{"formula": "FeCo6Ga5", "sg": "Cmmm", "case": "(010) surface, 6.0 Å film", "xc": "GGA-PBEsol", "average distance from each atom to its closest neighbor [Å]": 2.417, "distance between the top and bottom atomic planes of the slab [Å]": 4.353, "closest atom–atom distance [Å]": 2.376}
{"formula": "bismuth orthoniobate(001) surface", "sg": "I4_1/a", "case": "thickness t = 8.4 Å", "xc": "HSE", "average distance from each atom to its closest neighbor [Å]": 1.933, "distance between the top and bottom atomic planes of the slab [Å]": 7.433, "closest atom–atom distance [Å]": 1.787}
{"formula": "BaNiO2", "sg": "Cmcm", "case": "(100) surface, 14.1 Å film", "xc": "r²SCAN", "average distance from each atom to its closest neighbor [Å]": 2.052, "distance between the top and bottom atomic planes of the slab [Å]": 13.45, "closest atom–atom distance [Å]": 1.802}
{"formula": "TiRhCu(110) surface", "sg": "I4mm", "case": "thickness t = 11.1 Å", "xc": "r²SCAN", "average distance from each atom to its closest neighbor [Å]": 2.539, "distance between the top and bottom atomic planes of the slab [Å]": 8.966, "closest atom–atom distance [Å]": 2.428}
{"formula": "strontium dioxide(100) surface", "sg": "Cmcm", "case": "thickness t = 12.9 Å", "xc": "HSE", "average distance from each atom to its closest neighbor [Å]": 1.806, "distance between the top and bottom atomic planes of the slab [Å]": 11.56, "closest atom–atom distance [Å]": 1.472}
{"formula": "SnPtO4(100) surface", "sg": "Cmmm", "case": "thickness t = 13.1 Å", "xc": "r²SCAN", "average distance from each atom to its closest neighbor [Å]": 1.987, "distance between the top and bottom atomic planes of the slab [Å]": 12.41, "closest atom–atom distance [Å]": 1.941}
{"formula": "MgSc2Co", "sg": "P4/mmm", "case": "(110) surface, 6.6 Å film", "xc": "GGA-PBEsol", "average distance from each atom to its closest neighbor [Å]": 2.690, "distance between the top and bottom atomic planes of the slab [Å]": 4.477, "closest atom–atom distance [Å]": 2.460}
{"formula": "TiNb2CN2(110) surface", "sg": "I4/mmm", "case": "thickness t = 6.5 Å", "xc": "r²SCAN", "average distance from each atom to its closest neighbor [Å]": 2.104, "distance between the top and bottom atomic planes of the slab [Å]": 4.546, "closest atom–atom distance [Å]": 2.030}
{"formula": "CrIr(100) surface", "sg": "Pmma", "case": "thickness t = 12.5 Å", "xc": "GGA-PBEsol", "average distance from each atom to its closest neighbor [Å]": 2.454, "distance between the top and bottom atomic planes of the slab [Å]": 10.36, "closest atom–atom distance [Å]": 2.389}
{"formula": "LuAlSi(100) surface", "sg": "Cmcm", "case": "thickness t = 7.9 Å", "xc": "r²SCAN", "average distance from each atom to its closest neighbor [Å]": 2.666, "distance between the top and bottom atomic planes of the slab [Å]": 5.956, "closest atom–atom distance [Å]": 2.589}
{"formula": "ZrPd5In4", "sg": "P4/mmm", "case": "(101) surface, 13.0 Å film", "xc": "GGA-PBEsol", "average distance from each atom to its closest neighbor [Å]": 2.745, "distance between the top and bottom atomic planes of the slab [Å]": 12.02, "closest atom–atom distance [Å]": 2.663}
{"formula": "Ca4Sb2N", "case": "(100)-oriented film, roughly 10 angstroms thick, using the ordered phase's crystallographic axes, outermost calcium atoms replaced by strontium", "xc": "GGA-PBEsol", "average distance from each atom to its closest neighbor [Å]": 2.632, "height difference Δz between the highest and lowest atoms [Å]": 8.019, "distance from a substituted site to the nearest host atom in the film [Å]": 2.564}
{"formula": "Fe2Co2Ni", "sg": "I4mm", "case": "(100) surface, 4.9 Å film", "xc": "GGA-PBEsol", "average distance from each atom to its closest neighbor [Å]": 2.357, "distance between the top and bottom atomic planes of the slab [Å]": 3.891, "closest atom–atom distance [Å]": 2.288}
{"formula": "ordered Cd0.5Hg0.5Te(110) surface", "sg": "I-42d", "case": "thickness t = 13.8 Å", "xc": "HSE", "average distance from each atom to its closest neighbor [Å]": 2.794, "distance between the top and bottom atomic planes of the slab [Å]": 12.05, "closest atom–atom distance [Å]": 2.771}
{"formula": "CaFe2SiP(100) surface", "sg": "I4mm", "case": "thickness t = 7.7 Å", "xc": "GGA-PBEsol", "average distance from each atom to its closest neighbor [Å]": 2.348, "distance between the top and bottom atomic planes of the slab [Å]": 5.971, "closest atom–atom distance [Å]": 2.153}
{"formula": "BaAuO2(110) surface", "sg": "C2/m", "case": "thickness t = 14.7 Å", "xc": "r²SCAN", "average distance from each atom to its closest neighbor [Å]": 2.141, "distance between the top and bottom atomic planes of the slab [Å]": 13.78, "closest atom–atom distance [Å]": 1.926}